r²SCAN+rVV10 run on (310)-oriented In4As3P surface in P-43m, #215 finished: surface energy σ = 0.87 J m⁻²